a-HfO2 with a surface OH coverage of 6.7 per nm², reaction [C4H9S]* + Ru(EtCp)2 → EtCp* + [C4H9S]Ru(EtCp) (Ru(EtCp)2 = bis(ethylcyclopentadienyl)ruthenium) at a full inhibitor layer of butanethiol (bound by BuSH + OH* → C4H9S* + H2O; 3.3 per nm²), less one molecule per cell,, 1.19 nm² cell; ωB97M-V//r2SCAN+rVV10 (remark: not checked against measurements; a lower path may exist; from a constrained structure, not a true saddle; one patch of a glass that a learned potential made; the constraint may raise the top; the true top may be higher); E_TS − E(separated reactants): 2.88 eV; E_TS − E_IS, with the adsorbed state as initial state (IS): 4.07 eV
a-SiO2 with a surface OH coverage of 4.1 per nm², reaction O-H* + HfCl4 → O-HfCl3* + HCl at a full inhibitor layer of methanesulfonic acid (bound by MeSO3H + OH* → CH3SO3* + H2O; 3.4 per nm²), less one molecule per cell,, 1.45 nm² cell; ωB97M-V//r2SCAN+rVV10 (remark: not checked against measurements; one patch of a glass that a learned potential made; the slab has a lower form); E_TS − E(separated reactants): -0.45 eV; E_TS − E_IS, with the adsorbed state as initial state (IS): 0.96 eV; ΔE‡ shift of the TS level by the inhibitor (inhibited − uninhibited, best site on each): 0.26 eV; energy of the adsorbed products relative to the separated reactants: -0.66 eV; overall energy change of reaction from isolated reactants to isolated products: -0.62 eV